First-principles data

We ran r2SCAN meta-GGA on a (11-20)-oriented LiRaFeF$_{6}$ surface (P312) (8.0 Å film) and found that its surface energy is 0.58 J/m2.
We ran SevenNet-l3i5 (machine-learned potential) on a (100)-oriented Mg$_{2}$ZnO$_{3}$ surface (P4/nmm) (9.0 Å film) and found that its surface energy is 1.76 J/m2.
When a (100)-oriented CaZn$_{2}$AlSi surface (I-4m2) (8.0 Å film) is calculated with r²SCAN+rVV10, the surface energy is 1.10 J/m2.
When a (100)-oriented CaAuInGa surface (C2/m) (10.4 Å film) is calculated with HSEsol+SOC (remark: doubtful: it includes the strain energy of another functional's geometry), the surface energy is 0.84 J/m2.
When the (110) surface of Ir4Rh (I4/m) (4.3 Å film) is calculated with PET-OMAD-S (machine-learned potential), the surface energy is 3.45 J/m2.
When the (001) surface of LiO2 (Pbca) (11.0 Å film) is calculated with HSE06 hybrid DFT (remark: doubtful: it includes the strain energy of another functional's geometry), the surface energy is 0.29 J/m2.
When a (0001)-oriented CmCl$_{3}$ surface (P6$_{3}$/m) (4.1 Å film) is calculated with HISS (remark: doubtful: it includes the strain energy of another functional's geometry), the surface energy is 0.06 J/m2.
When a (010)-oriented Cd$_{4}$ZnS$_{4}$Se surface (Imm2) (8.1 Å film) is calculated with PET-OMAD-S (machine-learned potential), the surface energy is 0.39 J/m2.
When the (001) surface of Pt8Sn (I4/mmm) (5.9 Å film) is calculated with HSE06 hybrid DFT (remark: doubtful: it includes the strain energy of another functional's geometry), the surface energy is 1.83 J/m2.
We ran HSE06 hybrid DFT on a (100)-oriented La$_{8}$AgGa$_{2}$ surface (C2/m) (18.1 Å film) (remark: doubtful: it includes the strain energy of another functional's geometry) and found that its surface energy is 0.94 J/m2.
We ran r2SCAN meta-GGA on a (10-10)-oriented Co$_{2}$Ag surface (P-3m1) (9.1 Å film) and found that its surface energy is 1.11 J/m2.
We ran DFT (PBEsol) on a (10-11)-oriented Pt$_{3}$Al$_{2}$ surface (P6$_{3}$/mmc) (8.8 Å film) and found that its surface energy is 1.78 J/m2.
When a (11-20)-oriented CsCdTlCl$_{6}$ surface (P312) (13.6 Å film) is calculated with SCAN+rVV10 (remark: doubtful: it includes the strain energy of another functional's geometry), the surface energy is 0.21 J/m2.
When a (11-20)-oriented HfWN surface (P3m1) (4.7 Å film) is calculated with PET-OMat-S (machine-learned potential), the surface energy is 2.15 J/m2.
We ran PET-MAD-S 1.6 (machine-learned potential) on a (010)-oriented Cu$_{2}$SiS$_{2}$Se surface (Imm2) (22.0 Å film) and found that its surface energy is 0.34 J/m2.
When a (0001)-oriented Rh$_{2}$NiAl$_{4}$ surface (R-3m) (20.0 Å film) is calculated with r2SCAN meta-GGA, the surface energy is 1.62 J/m2.